Relaxed structures from a DFT study of interstitial Li at the C core of the Frank partial of vacancy type in SiC (P63mc)

They can include metastable forms and reference structures, such as a clean host or a free molecule. Learned potentials proposed many of the starting structures, and made any amorphous part.

The defect in the dipole's cell (C360LiSi360, net moment 1 μB), relaxed in r2SCAN:
721
Lattice="15.9459 -19.0004 0.0069 16.0182 19.0004 0.1043 0 0 12.3107" pbc="T T T"
Si 17.695 -13.536 0.028
C 17.712 -11.62 0.038
Si 15.939 -10.964 0.027
C 15.942 -9.072 0.035
C 14.216 -6.499 0.035
C 10.746 -3.733 0.036
Si 5.34 3.021 0.044
C 5.343 4.952 0.042
Si 21.258 -10.86 0.055
C 21.256 -8.979 0.057
Si 19.477 -8.422 0.052
C 19.491 -6.538 0.062
Si 15.998 -5.933 0.051
Si 21.246 -5.86 0.068
C 16.056 -4.064 0.07
C 21.265 -3.995 0.082
Si 12.589 -3.356 0.055
Si 17.816 -3.438 0.083
C 17.9 -1.566 0.112
C 12.771 -1.532 0.084
Si 11.087 -0.878 0.086
Si 16.164 -0.939 0.101
Si 21.369 -0.912 0.131
C 11.163 0.917 0.085
C 16.137 0.926 0.121
Si 9.39 1.103 0.108
Si 14.402 1.544 0.102
C 8.988 2.892 0.073
C 14.29 3.404 0.093
C 19.487 3.421 0.126
Si 10.744 3.757 0.081
Si 21.243 3.989 0.132
Si 16.03 4.054 0.104
C 10.687 5.607 0.075
Si 7.098 5.773 0.06
C 21.27 5.848 0.103
C 16.007 5.928 0.095
Si 12.458 6.374 0.083
Si 17.768 6.572 0.101
C 7.121 7.673 0.058
C 12.469 8.251 0.077
C 17.768 8.464 0.092
Si 10.66 8.681 0.069
Si 15.992 9.079 0.085
Si 19.54 1.551 0.182
C 21.275 0.916 0.276
C 7.509 -0.224 0.93
C 25.257 0.461 1.354
C 16.755 -16.741 1.535
C 13.224 -14.039 1.529
Si 15.021 -13.484 1.548
C 9.728 -11.108 1.53
Si 13.284 -10.829 1.55
C 7.948 -8.396 1.518
Si 11.524 -8.164 1.543
C 11.543 -6.286 1.547
C 6.183 -5.658 1.519
Si 7.988 -5.2 1.522
C 8.016 -3.259 1.514
C 2.654 -2.879 1.51
Si 4.501 -2.26 1.528
Si 24.236 -1.104 1.537
C 4.407 -0.299 1.533
C 8.867 -0.03 1.544
Si 0.746 0.333 1.507
Si 27.178 0.528 1.502
C 18.597 -14.172 1.57
Si 20.376 -13.459 1.588
C 15.04 -11.568 1.562
C 20.39 -11.547 1.593
Si 18.599 -10.974 1.582
C 18.6 -9.081 1.587
C 13.274 -8.94 1.557
C 23.928 -8.741 1.601
Si 16.834 -8.452 1.578
Si 22.123 -8.295 1.599
C 16.858 -6.566 1.589
C 22.126 -6.43 1.606
Si 18.622 -5.932 1.602
Si 13.36 -5.847 1.571
Si 23.874 -5.708 1.599
C 18.664 -4.061 1.619
C 13.431 -4 1.591
C 23.852 -3.888 1.595
Si 15.212 -3.426 1.609
Si 20.411 -3.402 1.627
Si 9.849 -3.015 1.564
Si 25.505 -2.977 1.595
C 29.11 -2.936 1.586
C 15.321 -1.562 1.636
C 10.041 -1.181 1.584
Si 13.601 -0.928 1.63
C 30.866 -0.304 1.589
C 13.601 0.916 1.65
Si 11.868 1.499 1.649
C 6.255 2.492 1.585
C 27.355 2.517 1.587
Si 2.629 2.907 1.551
Si 29.175 3.026 1.612
Si 8.013 3.339 1.61
C 11.678 3.314 1.626
C 16.891 3.436 1.648
Si 23.87 3.796 1.579
Si 13.41 3.985 1.633
C 8.016 5.238 1.602
C 23.927 5.641 1.597
C 13.369 5.836 1.624
C 18.636 5.931 1.643
Si 25.748 5.997 1.617
Si 9.77 6.099 1.613
Si 15.123 6.535 1.632
Si 20.411 6.508 1.639
C 9.795 7.981 1.608
Si 7.981 8.383 1.599
C 15.123 8.421 1.624
C 20.416 8.391 1.629
Si 23.992 8.716 1.621
Si 13.33 8.938 1.617
Si 18.657 9.082 1.628
C 13.322 10.838 1.607
C 18.649 10.983 1.621
Si 11.515 11.296 1.6
Si 22.213 11.423 1.626
Si 16.866 11.639 1.614
C 11.501 13.211 1.593
C 16.855 13.564 1.606
Si 13.222 14.086 1.592
Si 18.658 14.191 1.616
Si 14.969 16.756 1.592
C 20.507 -1.542 1.662
Si 18.75 -0.937 1.658
C 18.7 0.927 1.709
Si 16.963 1.56 1.67
C 22.085 3.358 1.676
Si 18.637 4.055 1.66
Si 6.106 0.568 1.849
Si 22.166 1.514 1.856
Si 24.474 1.273 2.837
C 14.025 -16.691 3.047
C 8.857 -5.982 3.047
C 1.658 -0.312 3.05
Si 15.853 -16.09 3.073
C 15.901 -14.165 3.088
Si 17.697 -13.538 3.108
Si 12.374 -13.303 3.068
C 17.713 -11.622 3.118
C 12.382 -11.392 3.085
Si 15.939 -10.965 3.105
Si 21.259 -10.864 3.137
Si 10.636 -10.583 3.072
C 15.943 -9.073 3.112
C 21.257 -8.981 3.136
C 10.609 -8.697 3.076
Si 14.187 -8.375 3.1
Si 19.477 -8.423 3.13
Si 24.803 -8.039 3.14
Si 8.857 -7.871 3.055
C 14.216 -6.499 3.109
C 19.491 -6.539 3.14
C 24.807 -6.168 3.138
Si 15.998 -5.933 3.128
Si 21.246 -5.86 3.146
Si 10.683 -5.597 3.08
Si 26.527 -5.27 3.137
Si 5.34 -4.929 3.066
C 16.055 -4.064 3.146
C 10.75 -3.736 3.093
Si 12.582 -3.358 3.126
Si 23.001 -3.314 3.132
C 26.498 -3.341 3.132
C 5.382 -2.969 3.083
Si 28.159 -2.336 3.118
C 23.165 -1.419 3.106
Si 11.034 -0.9 3.149
C 28.05 -0.273 3.068
Si 3.466 0.328 3.074
Si 29.943 0.356 3.121
Si 9.205 0.967 3.141
C 3.546 2.276 3.094
C 8.958 2.839 3.141
Si 5.339 3.043 3.131
C 24.689 3.09 3.1
Si 26.535 3.32 3.131
C 5.343 4.958 3.132
Si 7.104 5.769 3.142
Si 23.069 6.323 3.145
C 7.123 7.669 3.138
Si 10.659 8.679 3.147
C 10.666 10.56 3.139
Si 14.179 11.551 3.145
C 14.153 13.492 3.134
Si 15.936 14.191 3.142
C 15.903 16.119 3.134
Si 17.727 16.76 3.149
C 21.265 -3.996 3.16
Si 17.815 -3.438 3.161
C 17.898 -1.566 3.191
C 12.74 -1.531 3.152
Si 16.161 -0.939 3.181
Si 21.37 -0.912 3.209
C 11.037 0.893 3.161
C 16.137 0.926 3.207
Si 14.401 1.542 3.191
C 14.29 3.402 3.175
C 19.487 3.421 3.204
Si 10.716 3.727 3.158
Si 21.243 3.989 3.209
Si 16.029 4.054 3.184
C 26.594 5.24 3.154
C 10.677 5.591 3.152
C 21.27 5.848 3.18
C 16.006 5.927 3.173
Si 12.45 6.366 3.16
Si 17.767 6.572 3.178
C 12.466 8.246 3.155
C 23.073 8.194 3.155
C 17.768 8.465 3.168
Si 21.322 8.956 3.164
Si 15.992 9.079 3.162
C 21.31 10.847 3.161
C 15.979 10.983 3.153
Si 19.549 11.597 3.16
C 19.547 13.521 3.156
Si 7.254 -2.539 3.259
Si 19.541 1.551 3.261
C 21.276 0.916 3.354
Si 6.135 0.412 4.23
C 25.258 0.461 4.431
C 16.759 -16.743 4.615
C 13.225 -14.041 4.606
Si 15.021 -13.486 4.625
C 15.04 -11.57 4.639
C 9.729 -11.113 4.607
Si 13.286 -10.831 4.627
C 13.277 -8.943 4.634
C 7.95 -8.414 4.592
Si 11.527 -8.171 4.617
C 11.549 -6.294 4.619
Si 13.362 -5.85 4.646
C 6.186 -5.69 4.599
Si 8.017 -5.308 4.612
C 8.082 -3.481 4.644
Si 9.867 -3.091 4.647
C 2.628 -2.889 4.588
Si 4.463 -2.278 4.606
Si 24.237 -1.104 4.614
C 7.427 -0.916 4.586
C 4.397 -0.326 4.598
Si 0.757 0.332 4.594
Si 27.179 0.528 4.58
Si 2.635 2.9 4.635
C 18.599 -14.177 4.651
Si 20.381 -13.471 4.679
C 20.391 -11.555 4.677
Si 18.6 -10.978 4.661
C 18.601 -9.083 4.665
C 23.929 -8.744 4.679
Si 16.835 -8.453 4.656
Si 22.124 -8.297 4.677
C 16.858 -6.566 4.667
C 22.127 -6.431 4.683
Si 18.622 -5.933 4.68
Si 23.874 -5.708 4.677
C 18.663 -4.062 4.697
C 13.432 -4.002 4.664
C 23.853 -3.889 4.672
Si 15.209 -3.426 4.685
Si 20.411 -3.402 4.704
Si 25.505 -2.977 4.672
C 29.109 -2.936 4.663
C 15.306 -1.561 4.71
C 20.506 -1.542 4.74
C 10.045 -1.251 4.687
Si 13.579 -0.933 4.7
Si 18.749 -0.937 4.735
C 30.871 -0.305 4.671
C 8.8 -0.212 4.665
C 13.559 0.912 4.718
Si 11.806 1.475 4.71
Si 16.964 1.56 4.749
C 6.289 2.378 4.652
C 27.355 2.517 4.664
Si 29.175 3.025 4.689
Si 8.011 3.298 4.677
C 11.661 3.296 4.701
C 16.892 3.436 4.726
Si 23.87 3.796 4.657
Si 13.396 3.976 4.708
Si 18.638 4.055 4.738
C 8.018 5.213 4.679
C 23.927 5.64 4.674
C 13.362 5.829 4.702
C 18.636 5.93 4.72
Si 25.748 5.994 4.694
Si 9.766 6.089 4.688
Si 15.119 6.531 4.708
Si 20.411 6.507 4.716
C 9.795 7.975 4.685
Si 7.981 8.379 4.678
C 15.121 8.418 4.701
C 20.416 8.388 4.704
Si 23.991 8.706 4.696
Si 13.328 8.935 4.693
Si 18.657 9.081 4.705
C 13.322 10.836 4.684
C 18.649 10.982 4.698
Si 11.514 11.295 4.677
Si 22.207 11.406 4.704
Si 16.865 11.637 4.692
C 11.501 13.211 4.67
C 16.85 13.559 4.684
Si 13.222 14.086 4.669
Si 18.652 14.186 4.693
Si 14.967 16.755 4.669
C 18.701 0.927 4.788
C 22.085 3.358 4.753
Si 22.167 1.514 4.933
Si 24.475 1.273 5.914
C 14.025 -16.692 6.125
Si 15.853 -16.091 6.15
Si 12.375 -13.306 6.146
Si 10.641 -10.593 6.15
Si 8.869 -7.916 6.136
C 8.885 -6.057 6.126
Si 5.351 -4.923 6.131
C 5.379 -2.96 6.134
Si 7.251 -2.372 6.1
C 1.692 -0.314 6.134
C 28.049 -0.273 6.145
C 15.9 -14.166 6.166
Si 17.696 -13.541 6.185
C 17.712 -11.624 6.195
C 12.385 -11.397 6.162
Si 15.939 -10.966 6.183
Si 21.262 -10.867 6.214
C 15.943 -9.074 6.19
C 21.258 -8.983 6.214
C 10.62 -8.714 6.155
Si 14.187 -8.376 6.178
Si 19.479 -8.425 6.207
Si 24.803 -8.039 6.218
C 14.216 -6.5 6.188
C 19.492 -6.54 6.218
C 24.807 -6.169 6.215
Si 15.998 -5.934 6.205
Si 21.246 -5.861 6.224
Si 10.695 -5.628 6.162
Si 26.528 -5.271 6.215
C 16.054 -4.064 6.223
C 21.265 -3.996 6.237
C 10.77 -3.77 6.18
Si 12.592 -3.371 6.207
Si 17.814 -3.438 6.238
Si 23.002 -3.315 6.209
C 26.498 -3.342 6.21
Si 28.158 -2.336 6.196
C 12.742 -1.542 6.239
C 23.166 -1.419 6.183
Si 11.034 -0.929 6.229
Si 3.539 0.328 6.16
Si 29.941 0.355 6.198
Si 9.174 0.923 6.226
C 11.008 0.867 6.246
C 3.56 2.26 6.175
C 8.947 2.809 6.224
Si 5.371 2.94 6.203
C 24.689 3.09 6.177
Si 26.535 3.319 6.209
C 14.285 3.4 6.248
Si 10.707 3.718 6.233
C 5.36 4.903 6.205
C 26.595 5.239 6.232
C 10.673 5.584 6.229
Si 7.105 5.749 6.215
Si 23.069 6.321 6.223
Si 12.447 6.362 6.237
C 7.123 7.658 6.214
C 12.465 8.243 6.232
C 23.074 8.191 6.235
C 17.768 8.463 6.244
Si 10.659 8.676 6.224
Si 21.321 8.948 6.242
Si 15.991 9.076 6.239
C 10.666 10.559 6.216
C 21.307 10.833 6.239
C 15.977 10.98 6.229
Si 14.178 11.549 6.221
Si 19.55 11.595 6.237
C 14.151 13.491 6.211
C 19.551 13.521 6.232
Si 15.932 14.189 6.218
C 15.896 16.119 6.212
Si 17.717 16.759 6.224
C 17.894 -1.565 6.266
Si 16.155 -0.94 6.254
Si 21.37 -0.912 6.286
C 16.124 0.926 6.277
Si 14.383 1.539 6.256
Si 19.544 1.551 6.338
C 19.489 3.421 6.281
Si 21.244 3.989 6.287
Si 16.026 4.052 6.259
C 21.27 5.848 6.257
C 16.004 5.925 6.25
Si 17.766 6.57 6.255
C 21.278 0.916 6.431
C 25.257 0.461 7.509
Si 8.022 -5.349 7.635
C 8.085 -3.527 7.567
C 16.759 -16.744 7.69
C 18.6 -14.18 7.725
C 13.224 -14.042 7.685
Si 15.021 -13.486 7.703
Si 20.385 -13.482 7.739
C 15.04 -11.57 7.717
C 20.393 -11.562 7.746
C 9.73 -11.115 7.687
Si 18.601 -10.98 7.736
Si 13.286 -10.833 7.705
C 18.602 -9.085 7.742
C 13.278 -8.944 7.713
Si 16.835 -8.454 7.733
C 7.95 -8.421 7.678
Si 11.529 -8.176 7.7
C 16.858 -6.567 7.744
C 11.552 -6.299 7.708
Si 13.364 -5.853 7.728
C 6.182 -5.705 7.669
C 13.436 -4.004 7.749
C 23.853 -3.889 7.75
Si 9.871 -3.117 7.708
C 2.615 -2.895 7.658
C 29.108 -2.937 7.742
Si 4.44 -2.291 7.651
Si 24.236 -1.105 7.692
C 7.42 -0.952 7.743
C 4.408 -0.335 7.731
C 30.87 -0.305 7.744
Si 0.755 0.33 7.662
Si 27.178 0.528 7.657
C 27.355 2.517 7.742
Si 2.636 2.898 7.707
Si 23.87 3.796 7.735
C 11.501 13.21 7.748
Si 13.221 14.085 7.747
Si 14.965 16.755 7.747
C 23.929 -8.745 7.755
Si 22.125 -8.296 7.754
C 22.127 -6.431 7.761
Si 18.622 -5.933 7.757
Si 23.874 -5.708 7.754
C 18.663 -4.062 7.773
Si 15.212 -3.427 7.764
Si 20.411 -3.402 7.781
Si 25.505 -2.977 7.75
C 15.311 -1.562 7.789
C 20.506 -1.543 7.816
C 10.048 -1.266 7.794
Si 13.587 -0.933 7.775
Si 18.749 -0.937 7.81
C 8.794 -0.223 7.789
C 13.555 0.912 7.791
Si 11.802 1.481 7.776
Si 16.965 1.56 7.818
C 6.298 2.349 7.763
Si 29.174 3.025 7.767
Si 8.011 3.293 7.76
C 11.66 3.299 7.772
C 16.893 3.436 7.8
C 22.085 3.358 7.831
Si 13.398 3.977 7.782
Si 18.638 4.055 7.814
C 8.018 5.208 7.757
C 23.926 5.64 7.753
C 13.362 5.829 7.778
C 18.636 5.93 7.797
Si 25.748 5.992 7.773
Si 9.766 6.089 7.765
Si 15.119 6.531 7.785
Si 20.411 6.506 7.795
C 9.795 7.974 7.762
Si 7.981 8.378 7.752
C 15.122 8.418 7.778
C 20.416 8.387 7.785
Si 23.991 8.701 7.78
Si 13.328 8.936 7.77
Si 18.656 9.077 7.781
C 13.322 10.836 7.761
C 18.646 10.976 7.773
Si 11.514 11.295 7.754
Si 22.204 11.393 7.777
Si 16.862 11.634 7.768
C 16.845 13.556 7.759
Si 18.644 14.178 7.763
C 18.701 0.927 7.86
Si 22.167 1.514 8.012
Si 6.148 0.372 8.161
Si 7.135 -2.733 8.911
Si 24.474 1.273 8.992
C 14.024 -16.692 9.202
Si 15.853 -16.091 9.226
C 15.9 -14.166 9.242
Si 12.375 -13.304 9.224
C 12.383 -11.394 9.241
Si 10.638 -10.588 9.229
C 10.614 -8.704 9.236
Si 8.862 -7.892 9.219
C 8.869 -6.014 9.207
Si 10.692 -5.617 9.245
Si 5.311 -4.983 9.199
C 5.317 -3.028 9.175
C 1.655 -0.317 9.213
C 28.049 -0.273 9.222
Si 3.465 0.32 9.244
Si 17.696 -13.539 9.26
C 17.712 -11.623 9.271
Si 15.939 -10.966 9.26
Si 21.26 -10.865 9.286
C 15.943 -9.073 9.268
C 21.258 -8.982 9.289
Si 14.188 -8.376 9.257
Si 19.478 -8.424 9.284
Si 24.803 -8.039 9.295
C 14.216 -6.5 9.269
C 19.492 -6.539 9.295
C 24.807 -6.169 9.293
Si 15.998 -5.934 9.284
Si 21.246 -5.86 9.301
Si 26.527 -5.27 9.293
C 16.056 -4.064 9.302
C 21.265 -3.996 9.314
C 10.763 -3.753 9.266
Si 12.593 -3.366 9.287
Si 17.816 -3.438 9.316
Si 23.001 -3.314 9.287
C 26.498 -3.342 9.288
Si 28.158 -2.336 9.274
C 17.899 -1.566 9.342
C 12.758 -1.537 9.321
C 23.165 -1.419 9.26
Si 11.074 -0.892 9.314
Si 16.163 -0.939 9.33
Si 29.942 0.355 9.275
C 11.026 0.896 9.332
C 16.137 0.926 9.347
Si 14.402 1.543 9.322
C 3.548 2.265 9.255
C 8.959 2.851 9.312
Si 5.352 3 9.284
C 24.689 3.09 9.255
Si 26.535 3.319 9.287
C 14.29 3.403 9.321
Si 10.724 3.737 9.311
Si 16.029 4.054 9.334
C 5.351 4.93 9.279
C 26.594 5.239 9.311
C 10.678 5.595 9.307
Si 7.105 5.76 9.29
C 21.27 5.848 9.336
C 16.006 5.927 9.327
Si 23.069 6.321 9.304
Si 12.452 6.368 9.315
Si 17.768 6.571 9.332
C 7.123 7.664 9.289
C 12.467 8.247 9.31
C 23.073 8.192 9.319
C 17.768 8.464 9.323
Si 10.659 8.678 9.301
Si 21.321 8.95 9.324
Si 15.992 9.077 9.316
C 10.666 10.56 9.293
C 21.306 10.839 9.322
C 15.978 10.981 9.308
Si 14.178 11.55 9.299
Si 19.538 11.58 9.314
C 14.151 13.491 9.289
C 19.526 13.498 9.307
Si 15.932 14.187 9.296
C 15.896 16.116 9.291
Si 17.715 16.755 9.302
Si 21.37 -0.912 9.363
Si 9.201 1.005 9.364
Si 19.541 1.551 9.414
C 19.487 3.421 9.358
Si 21.243 3.988 9.365
Li 8.599 -1.243 9.518
C 21.276 0.916 9.509
C 8.038 -3.342 10.635
Si 6.15 0.443 10.621
C 25.257 0.461 10.586
C 6.181 -5.674 10.745
Si 8 -5.255 10.71
C 2.632 -2.892 10.735
Si 4.459 -2.284 10.743
Si 0.745 0.332 10.748
Si 27.178 0.528 10.735
C 16.754 -16.742 10.768
C 18.597 -14.173 10.801
C 13.224 -14.04 10.762
Si 15.021 -13.485 10.78
Si 20.377 -13.463 10.819
C 15.04 -11.568 10.795
C 20.39 -11.549 10.822
C 9.728 -11.11 10.765
Si 18.599 -10.975 10.813
Si 13.285 -10.83 10.783
C 18.601 -9.081 10.82
C 13.275 -8.941 10.791
C 23.929 -8.742 10.833
Si 16.834 -8.452 10.811
C 7.949 -8.402 10.758
Si 22.123 -8.295 10.831
Si 11.525 -8.167 10.779
C 16.858 -6.566 10.823
C 22.126 -6.43 10.838
C 11.545 -6.289 10.788
Si 18.622 -5.933 10.835
Si 13.361 -5.849 10.807
Si 23.874 -5.708 10.832
C 13.433 -4 10.828
C 23.852 -3.888 10.828
Si 15.214 -3.427 10.843
Si 9.885 -3.073 10.804
Si 25.505 -2.977 10.828
C 29.109 -2.936 10.82
Si 24.236 -1.104 10.77
C 4.391 -0.329 10.784
C 30.865 -0.305 10.826
Si 11.87 1.505 10.845
C 6.282 2.414 10.846
C 27.355 2.517 10.819
Si 2.628 2.905 10.787
Si 29.174 3.026 10.845
Si 8.014 3.33 10.845
C 11.678 3.317 10.847
Si 23.87 3.796 10.813
C 8.015 5.231 10.836
C 23.927 5.64 10.831
Si 9.769 6.098 10.844
C 9.795 7.98 10.84
Si 7.981 8.382 10.83
Si 13.33 8.939 10.848
C 13.322 10.838 10.839
Si 11.515 11.296 10.832
Si 16.862 11.635 10.847
C 11.501 13.211 10.826
C 16.847 13.558 10.839
Si 13.222 14.085 10.826
Si 18.646 14.18 10.845
Si 14.967 16.755 10.827
C 18.664 -4.061 10.852
Si 20.411 -3.402 10.859
C 15.323 -1.563 10.866
C 20.507 -1.542 10.894
C 10.072 -1.213 10.881
Si 13.606 -0.928 10.858
Si 18.75 -0.937 10.889
C 13.6 0.916 10.856
C 18.7 0.927 10.939
Si 16.964 1.56 10.897
C 16.891 3.436 10.878
C 22.085 3.358 10.909
Si 13.412 3.987 10.859
Si 18.637 4.055 10.892
C 13.369 5.837 10.856
C 18.636 5.931 10.875
Si 25.748 5.995 10.851
Si 15.124 6.535 10.863
Si 20.411 6.507 10.874
C 15.124 8.421 10.857
C 20.416 8.389 10.865
Si 23.992 8.711 10.859
Si 18.655 9.078 10.863
C 18.645 10.977 10.857
Si 22.21 11.41 10.858
C 8.867 -0.09 11.044
Si 22.166 1.514 11.089
C 7.475 -0.562 11.727
Si 24.474 1.273 12.07
Si 7.223 -2.53 12.162
C 14.023 -16.691 12.28
Si 15.851 -16.089 12.304
C 15.9 -14.164 12.32
Si 12.374 -13.302 12.301
C 12.381 -11.39 12.318
Si 10.634 -10.579 12.306
C 10.605 -8.689 12.312
Si 14.187 -8.374 12.334
Si 8.852 -7.854 12.296
C 8.845 -5.946 12.286
Si 10.683 -5.595 12.323
Si 5.334 -4.931 12.287
C 5.376 -2.965 12.272
C 23.165 -1.418 12.338
C 1.673 -0.309 12.287
C 28.047 -0.273 12.3
Si 3.504 0.335 12.313
C 3.546 2.276 12.325
C 24.689 3.089 12.333
Si 24.803 -8.038 12.373
C 24.806 -6.168 12.371
Si 26.527 -5.27 12.37
Si 23.001 -3.314 12.365
C 26.498 -3.342 12.366
Si 28.158 -2.336 12.352
Si 29.937 0.355 12.353
Si 26.535 3.32 12.364
C 26.594 5.241 12.388
Si 23.069 6.324 12.38
C 23.073 8.196 12.393
Si 21.322 8.957 12.401
C 10.666 10.561 12.371
C 21.311 10.85 12.399
C 15.978 10.983 12.387
Si 14.179 11.551 12.378
Si 19.547 11.595 12.393
C 14.153 13.493 12.368
C 19.545 13.522 12.386
Si 15.936 14.191 12.376
C 15.906 16.12 12.37
Si 17.732 16.764 12.385
